Computed values

| Crystal | Symmetry | Case | Theory | Result |
|---|---|---|---|---|
| InCuAg | Imma | - | MACE-MPA-0 (machine-learned potential) | bulk modulus 73 GPa |
| Al2InP3 | P3m1 | - | PBE | harmonic mean of the directional hole effective masses 0.297 m_e |
| Hf2CN | R-3m | (0001) plane strained biaxially by -0.5% | PBEsol | out-of-plane strain normal to (0001) 0.308 % |
| Zn4S3Se | Pm | - | PBEsol | cell volume per atom 20.0 Å3/atom |
| NiPSe3 | R3 | +0.75% biaxial strain in the (0001) plane | r2SCAN+rVV10 | net magnetic moment μ 0.00 μB per atom |
| WAg3 | I4/mmm | - | PBE | density 12.39 g/cm³; mean nearest-neighbour distance 2.843 Å; lattice parameter along the a axis 4.230 Å; c 7.600 Å; mean distance between the silver site and the 12 closest atoms 2.892 Å |
| Li2Ag | R3m | - | PBE | E_f -0.11 eV atom⁻¹ |
| ordered Cd0.5Hg0.5Te | P3m1 | pressure: 1.5 GPa | PET-OMat-S (machine-learned potential) | cell volume per atom 35.2 Å3/atom |